Computed values

formula	symmetry	system	method	remark	result
Σ5 (430)/(100)[001] asymmetric tilt grain boundary in CsCl-type IrAl	-	-	GGA-PBEsol	not checked against measurements	ideal work of separation 3.67 J m-2
RhP3	Im-3	r2SCAN structure	r2SCAN+SOC	its Fermi surface is small, so slight doping could change this greatly	product of bulk resistivity and electron mean free path, ρ₀λ, for constant mean free path 271 ×10⁻¹⁶ Ω m²
the reaction CH2NH2* → CH2NH* + H* on Al/Ni-terminated NiAl(110)	-	-	rev-vdW-DF2	not checked against measurements	reaction energy at infinite separation of the adsorbed species 0.03 eV
Li atom inserted into amorphous InGaZnO4	-	charge: +1, configurational average over supercells	r²SCAN	a learned potential made the glass	Bader charge of Li at the migration saddle point 0.89 e; total spin magnetic moment at the top of the migration barrier 0 μ_B; dNN(Li) at the migration transition state 1.82 Å; host strain energy at the saddle point of the hop 1.84 eV
amorphous oxide with a metal composition of In:Ga:Zn = 2:1:1	-	In atom (bonded to 6 O; 3.92 Å from the defect) at an O vacancy holding one H (charge +1; as H on metal; the missing O was bonded to 2 In and 2 Zn; nearest metals Zn at 2.0 Å, In at 2.2 Å, In at 2.2 Å, Zn at 2.5 Å and Zn at 3.5 Å)	LAK on r2SCAN geometries	such values missed their lab check, which had only other elements; a learned potential made the glass	indium-115 quadrupolar coupling C_Q -240 MHz
clean (10-10) facet of wurtzite-structure ZnO	-	ligand transfer O* + SO2Cl2 → O-SO2Cl* + Cl*, which hands Cl to a top Zn atom (originally bonded to 3 O), 1.34 nm² slab cell	RPBE//r2SCAN+rVV10	not checked against measurements	adsorption energy of the reactant in the initial state, negative when bound 0.17 eV; E(product) − E(separated reactants) -1.76 eV
amorphous HfO2 between TiN(111) electrodes with 5.2 more O per nm²	-	Ti atom (bonded to 3 N at 2.04 to 2.06 Å and 3 O at 2.13 to 2.34 Å; in the electrode's outer plane) in a stack	r²SCAN	one small model of the interface; the stack has a lower, rebuilt form	topological (Bader) charge of Ti in the ground state 1.78 e
single Cu adatom on a MoTe2 monolayer	-	-	GGA-PBEsol	the same calculation in r2SCAN+rVV10 missed its lab check on barriers	hopping barrier along the easiest diffusion direction 0.333 eV
thermal ALD of Rh on Rh(111) from Rh(CH2CHCHCH2)Cp, then HI, then H2	-	doses: 10 Pa for 2 s then 100 Pa for 10 s then 100 Pa for 10 s, with 5 s purges	a mean-field microkinetic model on RPBE//rev-vdW-DF2 (worse than guessing on published processes)	this model missed its lab check; the precursor already loosens a ligand as it lands; the model has no sink for the precursor's carbon, so any that stays limits growth; no growth of Rh, with solid C favoured; that may be false, as this functional puts deposition too far uphill; a gap in growth may be false, as a full layer can jam in the model	net growth per cycle (GPC) of Rh at 200 °C 0.00 atoms/nm²
zinc-blende InP	F-43m	interstitial Ti	DD-RSH-CAM	a lower state may be missing; a further charge may be stable; this method missed its lab check	lowest thermodynamically stable charge state 0.00 e
amorphous SiO2 with a surface OH density of 4.1 nm⁻²	-	band of the Si-O stretch of OH bonded to Si (mixed with the motion of the slab's own bonds; bend of OH bonded to Si; the lower in wavenumber of 2 such; one mode per cell) at the reacting site after the step O-H* + SiH3(NiPr2) → O-SiH3* + HNiPr2, 1.5 nm² per periodic cell	r2SCAN+rVV10	such values missed their lab check in r2SCAN+rVV10; one small patch, and a learned potential made the glass; the product may have lower forms	harmonic vibrational wavenumber ν̃ 933 cm⁻¹; harmonic frequency ω of the deuterated analog (D for H) 911 cm⁻¹
IO + O channel of gas-phase IO2 dissociation	-	-	B2GP-PLYP-D3(BJ)//ωB97X-D3(BJ)	not checked against measurements	D_0 2.56 eV
gaseous Ir(SiH2Cl)Cl2	-	-	ωB97X-D3(BJ)	-	permanent dipole moment 0.96 D
methyl-terminated OSG (SiCOH) with Me/Si = 1.0 (Si22C22O33H66 cell)	-	reaction Si-O + H2O → Si-OH + H-O of one molecule with one Si-O bond, a single typical 1.62 Å bond between the attacked Si (bound to 3 O, 1 C) and the leaving O (bound to 2 Si, bond angle 168°)	r2SCAN+rVV10	the glass is a bond-switching model	calculated Eg(Γ) before the molecule arrives 5.91 eV; calculated HOMO–LUMO gap of the reactant-complex cell at Γ 5.71 eV; calculated Eg (Γ point, TS) 5.61 eV; calculated HOMO–LUMO gap of the product cell at Γ 5.93 eV
GeH4 adsorbed on bare anatase TiO2(101)	-	coverage 0.86 per nm², intact	ωB97M-V//r2SCAN+rVV10	not checked against measurements	adsorption energy, negative when adsorption is favourable -0.36 eV
an O vacancy near the interface of amorphous Al2O3 on amorphous InGaZn4O7	-	2.6 Å into the amorphous InGaZn4O7 from interface 2, total charge 0, reaction: the O vacancy + H2 → 2 H on its cations	r2SCAN+rVV10	one path at one site in one model; not checked against measurements	ΔETS vs. neutral site + H2(g) 1.59 eV; EFS relative to neutral site + H2(g) 0.40 eV
L10 TiGa	P4/mmm	r2SCAN structure	HSE06 + Boltzmann transport with a constant mean free path	the same calculation in r2SCAN missed its lab check	ordinary Hall effect (OHE) coefficient in a weak a-axis magnetic field at 295 K (negative for electrons) -0.583 ×10⁻¹⁰ m³/C; initial slope dρ_H/dB of the ordinary Hall resistivity at 295 K for B ∥ c (negative if electron-like) -0.184 ×10⁻¹⁰ m³/C; 295 K ordinary Hall coeff. (low field, avg. over directions, − for electrons, + for holes) -0.450 ×10⁻¹⁰ m³/C
zinc-blende GaSb	-	substitutional tin on the gallium site (Sn_Ga)	DD-RSH-CAM + a hydrogenic model with r2SCAN's band mass	an unsure finite-size correction; spin-orbit coupling matters here, and is left out; this method missed its lab check	(1+/0) defect level above the top of the valence band 1.01 eV; (1+/0) defect level below the bottom of the conduction band 0.00 eV
amorphous oxide with a metal composition of In:Ga:Zn = 5:1:6	-	In atom (neighbours O at 2.05, 2.05 and 2.13 Å; nearest metal Zn at 3.32 Å; 1.98 Å from the defect) with the most spin in its sphere at an O vacancy (charge +1; the missing O was bonded to 2 In and 2 Zn; nearest metals In at 2.0 Å, Zn at 2.1 Å, In at 2.2 Å, Zn at 2.6 Å and Ga at 3.6 Å)	HSE06 on r2SCAN geometries	a learned potential made the glass; this form is never the stable one in HSE06	integrated s spin density within the atom's PAW sphere 0.149 electrons; atomic p spin population (PAW sphere) 0.107 electrons; on-site d spin population (PAW sphere) 0.001 electrons
gaseous CH2FCl	-	name: chlorofluoromethane	PBE0-D3(BJ)//ωB97X-D3(BJ)	not checked against measurements; not a one-electron transition, so may not be a spectrum's first strong band	anion VDE (anion is a weakly bound complex of fragments) 3.70 eV
0.50 ML O/Mo(110) in the (2×1) phase (3-fold hollow sites)	-	reaction Mo(CO)6 → Mo(CO)5* + CO*, in-plane cell area 1.12 nm²	RPBE//r2SCAN+rVV10	not checked against measurements	ΔE_rxn (separated reactants → adsorbed products) 1.53 eV
cubic RuAl	Pm-3m	Ru_Al at the (110) APB, displacement vector 1/2[1-11], after lateral displacement from the ideal structure	r²SCAN	-	μ(Ru) at the nearest site to the fault plane 0.71 μ_B; μ(Ru) far from the fault 1.42 μ_B
w-AlN	-	hydrogen–carbon complex (H_i–C_N), charge +1, spin 1/2, about Cs symmetry, nucleus: Al with 3 N at 1.84 to 1.85 Å and 1 C at 2.22 Å, 2.22 Å from the atom with the most spin	HSE	the isotropic part lacks core polarization	²⁷Al isotropic hyperfine coupling constant -32.1 MHz; ²⁷Al dipolar hyperfine coupling b (A∥ = a_iso + 2b) 10.8 MHz
fluorinated m-HfO2(-111) at a coverage of 18.3 F atoms nm⁻²	-	Si atom (bonded to 3 C and Cl) of intact adsorbed SiMe3Cl, areal coverage of 0.76 per square nanometer	r2SCAN on r2SCAN+rVV10 geometries	the surface is metastable, as it has a lower form; a bond of the surface opens	Q_Bader of Si (ground state) 2.77 e; QTAIM charge of Si in the presence of the core hole, including the hole's charge 1.77 e; number of electrons gained by the adsorbate on core-hole formation from Bader analysis, which overestimates the charge transfer 0.08